Calculated properties

1. Ti4CoSn [P4/mcc], indium-for-tin substitution (InSn), 1 out of 4: r2SCAN meta-GGA substitutional energy 0.4 eV
2. Ba3NF3 [P21/m]: DFT-LDA me* 0.67 mₑ
3. Ga4Al2PAs5 [P1], neutral H interstitial, 24-atom cell, from the pure elements: DFT (PBEsol) defect formation energy 1.5 eV
4. In7AlAs3Sb5 [P3m1], neutral interstitial antimony (Sb_i), 48-atom simulation cell: r²SCAN50 calculated electronic gap between occupied and empty levels 0.000 eV
5. MnFeNi2 [P4/mmm], neutral hydrogen in an interstitial position (H_i), 32-atom supercell, referenced to the pure elements: DFT (PBEsol) defect formation energy 0.0 eV
6. TiTa2Nb2C4 [Cm]: PET-OMat-S (machine-learned potential) transverse wave speed cT in a polycrystalline solid 3.900 km s⁻¹, elastic-constant Debye temperature TD 557.9 K
7. cobalt diselenide [C2/m]: PBEsol+DMFT calculated energy gap 0.0 eV; vs experimental value: CoSe2 (pyrite, Pa-3): band gap = 0 eV (a metal, no gap)
8. SrCuSb [P63/mmc], (11-20)-oriented surface, 4.5 Å slab: r2SCAN meta-GGA surface energy σ 0.8 J/m2
9. RhSbSe4 [C2/m], sheet, 3 layers: HISS+SOC EA 5.1 eV
10. KNaIn2I4 [P2/m], neutral argon in an interstitial position (Ar_i), 32-atom simulation cell: HSE06 hybrid DFT greatest distance moved by any host atom 2.798 Å
11. CuGa4Al [I4/mcm], indium-for-gallium substitution (InGa), doped with 12.5% indium: r2SCAN meta-GGA electronic density of states near the Fermi level (within about 0.4 eV) 0.300 states/eV per atom
12. Ca3Hg2AsP3 [Cm]: r2SCAN meta-GGA formation energy per atom -0.8 eV/atom